Simulation summary

Task: estimate the derived from perturbation theory for the dielectric response (r2SCAN) result for YInSe3 [Pnma].
Answer: highest principal index of refraction 3.22 and average Born effective charge of In 3.89 e

Q: What does derived from perturbation theory for the dielectric response (r2SCAN) give for rhombohedral Bi2TeS2 [R3m]?
A: The highest principal index of refraction is 4.16 and the average Born effective charge of Bi is 4.88 e.